{"compound": "porous organosilicate glass (SiCOH) with a CH3:Si ratio of 2:3 (Si27C18O45H54 model)", "system": "one CO2 molecule, TS geometry at one supercell's bottleneck, centred 2.68 Å from the nearest atom of the empty host, with a closest C–H contact of 2.72 Å", "method": "r2SCAN+rVV10", "remark": "the glass is a bond-switching model; a lower path may be missing", "harmonic wavenumber of the guest with the glass held still (7th highest mode) [cm-1]": 40}
{"compound": "an adlayer of atomic Ir on Ir(211)", "system": "1.09 nm² cell", "method": "r2SCAN+rVV10//rev-vdW-DF2", "remark": "not checked against measurements; at best metastable in rev-vdW-DF2; lies above a mixture of thinner and denser layers in rev-vdW-DF2", "mean formation energy per adsorbate (17.4 per nm², against Ir(s)) [eV]": 0.30}
{"compound": "one Mo atom on free-standing monolayer graphene with a single C vacancy at 4% biaxial stretching", "method": "RPBE on r2SCAN+rVV10 geometries", "remark": "not checked against measurements; leaving the opening costs more", "barrier to pass through the sheet from where it lands [eV]": 3.03}
{"compound": "monoclinic ZrO2", "space_group": "P2_1/c", "system": "arsenic-for-oxygen substitution, charge state +1, at the O site coordinated by 3 Zr at 2.05–2.16 Å", "method": "r²SCAN", "remark": "such values missed their lab check", "initial-state O 1s binding-energy shift from the perfect crystal (one atom 4.5 Å from the defect's centre) [eV]": 0.45}
{"compound": "single Co atom on freestanding pristine monolayer HfSe2 in the 1T phase", "system": "at its energetically most favourable site", "method": "r2SCAN+rVV10", "distance from the sheet's mid-plane [Å]": 1.04, "Bader charge of Co [e]": 0.10, "Hirshfeld moment of Co [μB]": 1.22, "net spin moment [μB]": 1, "shortest Co-Se distance [Å]": 2.32, "shortest Co-Hf distance [Å]": 2.60}
{"compound": "amorphous In-Ga-Zn-O (In:Ga:Zn = 2:1:1)", "system": "Ga atom (bonded to 4 O; 2.82 Å from the defect) at interstitial H (charge +1; as a hydroxyl; nearest metals Zn at 2.3 Å, Zn at 2.3 Å, In at 2.6 Å, Ga at 2.8 Å and In at 3.0 Å)", "method": "LAK on r2SCAN geometries", "remark": "such values missed their lab check; a learned potential made the glass", "quadrupole coupling C_Q of ⁷¹Ga [MHz]": -7.2}
{"compound": "gaseous IrCp(CO)(SMe2)", "method": "ωB97M-V//PBE0-D3(BJ)", "ground-state spin multiplicity": 1}
{"compound": "the gas-phase dissociation FeBr2(CO) → FeBr2 + CO", "method": "PBE0-D3(BJ)//ωB97X-D3(BJ)", "remark": "not checked against measurements", "bond dissociation energy at 0 K [eV]": 0.61}